Calculated properties

ThBi26Se19S3 [R3], (0001) surface plane
functional: r²SCAN+rVV10
surface energy σ: 0.19 J/m2